## La3NbO7 (Cmcm)
HSE06+BSE results
remark: doubtful
binding energy of the lowest direct exciton: 0.709 eV
energy of the lowest bright exciton: 4.102 eV
refractive index at 589 nm with excitons: 2.249

## rhombohedral COS (R3m)
HSE06+BSE results
binding energy of the lowest direct exciton: 4.201 eV
energy of the lowest bright exciton: 4.860 eV

## orthorhombic BaSr<sub>3</sub>O<sub>8</sub> (Fmmm), ε_[001] = -1%, uniaxial
G0W0+BSE results
binding energy of the lowest direct exciton: 1.917 eV
refractive index at 589 nm with excitons: 1.720

## hexagonal PF<sub>3</sub> (P6<sub>3</sub>), under 2 GPa
HSE06+BSE results
binding energy of the lowest direct exciton: 2.240 eV
energy of the lowest bright exciton: 5.278 eV
refractive index at 589 nm with excitons: 1.618

## Rb4F3Br (Pmmm), on the lattice of Cs4F3Br
HSE06+BSE results
binding energy of the lowest direct exciton: 1.564 eV
energy of the lowest bright exciton: 3.764 eV
refractive index at 589 nm with excitons: 1.579

## α-TeO<sub>2</sub>, (001) in-plane biaxial strain of +3%
HSE06+BSE results
binding energy of the lowest direct exciton: 0.499 eV
reflectance at 589 nm: 18.48 %
refractive index at 589 nm: 2.508
experiment: unstrained TeO2 (P41212): refractive index = 2.26 (at 633 nm)

## hexagonal AgCN (P6mm)
HSE06+BSE results
binding energy of the lowest direct exciton: 0.729 eV
energy of the lowest bright exciton: 3.447 eV
onset of strong absorption (10 per μm): 3.245 eV
reflectance at 589 nm: 13.02 %
refractive index at 589 nm: 2.129
experiment: AgCN (trigonal, R3m): refractive index = 1.685 (at 589 nm, in the basal plane)

## monoclinic LiH<sub>2</sub>I (P2<sub>1</sub>/m), (001) in-plane biaxial strain of +1.5%
HSE06+BSE results
binding energy of the lowest direct exciton: 1.160 eV
energy of the lowest bright exciton: 4.618 eV
refractive index at 589 nm with excitons: 2.006

## monoclinic NaH<sub>2</sub>I (P2<sub>1</sub>/m)
HSE06+BSE results
binding energy of the lowest direct exciton: 1.135 eV
energy of the lowest bright exciton: 4.262 eV
refractive index at 589 nm with excitons: 1.880

## trigonal CaSnTeO<sub>6</sub> (P312), ε_[1-100] = +1%, uniaxial
HSE06+BSE results
binding energy of the lowest direct exciton: 1.039 eV
refractive index at 589 nm with excitons: 1.918

## hexagonal CsSrCO<sub>3</sub>F (P-6m2), (11-20) in-plane biaxial strain of -1%
HSE06+BSE results
binding energy of the lowest direct exciton: 1.916 eV
refractive index at 589 nm with excitons: 1.695

## rhombohedral AgNCO (R3m)
G0W0+BSE results
binding energy of the lowest direct exciton: 0.725 eV
refractive index at 589 nm with excitons: 1.825

## ZnGaF5 (Immm)
HSE06+BSE results
binding energy of the lowest direct exciton: 1.343 eV
refractive index at 589 nm with excitons: 1.530

## tetragonal SrLaF<sub>5</sub> (P4/mmm)
G0W0+BSE results
remark: doubtful
binding energy of the lowest direct exciton: 1.571 eV
energy of the lowest bright exciton: 7.046 eV
refractive index at 589 nm with excitons: 1.633

## monoclinic SrO<sub>2</sub> (C2/c), +2.25% shear, axes [010] and [001]
HSE06+BSE results
binding energy of the lowest direct exciton: 2.458 eV
energy of the lowest bright exciton: 4.648 eV
refractive index at 589 nm with excitons: 1.873

## thortveitite-type Zn<sub>2</sub>V<sub>2</sub>O<sub>7</sub>
HSE06+BSE results
binding energy of the lowest direct exciton: 1.212 eV
energy of the lowest bright exciton: 2.950 eV
refractive index at 589 nm with excitons: 2.233

## triclinic C<sub>6</sub>H<sub>2</sub>B<sub>2</sub>Cl<sub>2</sub>S<sub>4</sub> (P-1), under 2 GPa
G0W0+BSE results
binding energy of the lowest direct exciton: 1.019 eV
energy of the lowest bright exciton: 3.715 eV
refractive index at 589 nm with excitons: 2.063

## beta-TeO<sub>3</sub>, -2.4% uniaxial deformation along [0001], cell otherwise fixed
HSE06+BSE results
binding energy of the lowest direct exciton: 0.386 eV
refractive index at 589 nm with excitons: 2.153

## In2ZrCl6 (R-3), on the lattice of In2ZrBr6
HSE06+BSE results
binding energy of the lowest direct exciton: 0.986 eV
energy of the lowest bright exciton: 2.851 eV
refractive index at 589 nm with excitons: 2.256

## tetragonal GeS<sub>2</sub> (I-42d), +3% uniaxial deformation along [001], cell otherwise fixed
HSE06+BSE results
binding energy of the lowest direct exciton: 0.596 eV
energy of the lowest bright exciton: 3.255 eV
refractive index at 589 nm with excitons: 2.553
experiment: unstrained GeS2 (amorphous): refractive index = 2.2 (at 589 nm)

## hexagonal RbYbSe<sub>2</sub> (P6<sub>3</sub>/mmc)
HSE06+BSE results
binding energy of the lowest direct exciton: 0.469 eV
refractive index at 589 nm with excitons: 2.601

## triclinic AlSH (P1)
G0W0+BSE results
binding energy of the lowest direct exciton: 0.899 eV
energy of the lowest bright exciton: 3.029 eV
refractive index at 589 nm with excitons: 2.370

## hexagonal BiF<sub>3</sub> (P6<sub>3</sub>/mmc), under 5 GPa
HSE06+BSE results
binding energy of the lowest direct exciton: 0.784 eV
energy of the lowest bright exciton: 6.161 eV
onset of strong absorption (10 per μm): 5.931 eV
reflectance at 589 nm: 12.33 %
refractive index at 589 nm: 2.082
experiment: BiF3 (cubic, Fm-3m) at ambient pressure: refractive index = 1.74 (at 589 nm)

## gamma-glycine (C<sub>2</sub>H<sub>5</sub>NO<sub>2</sub>), under 4 GPa
HSE06+BSE results
binding energy of the lowest direct exciton: 3.092 eV
refractive index at 589 nm with excitons: 1.709